First-principles data

Ge, Bi_Ge-C_Ge, experimental lattice constants, q = +1 / r²SCAN (remark: such values missed their lab check; one k-point can split like atoms by about 0.3 eV) / Ge 2p core-electron binding energy shift ΔCEBE referenced to defect-free bulk (initial-state model, mean of 3 atoms at a distance of 2.7 Å from the defect centre) 0.61 eV / Ge 2p core-electron binding energy shift ΔCEBE referenced to defect-free bulk (initial-state model, mean of 3 atoms at a distance of 3.4 Å from the defect centre) 0.43 eV / Ge 2p core-electron binding energy shift ΔCEBE referenced to defect-free bulk (initial-state model, mean of 5 atoms at a distance of 4.0 Å from the defect centre) 0.25 eV / Ge 2p core-electron binding energy shift ΔCEBE referenced to defect-free bulk (initial-state model, mean of 3 atoms at a distance of 4.8 Å from the defect centre) 0.16 eV / Ge 2p core-electron binding energy shift ΔCEBE referenced to defect-free bulk (initial-state model, mean of 2 atoms at a distance of 5.3 Å from the defect centre) 0.26 eV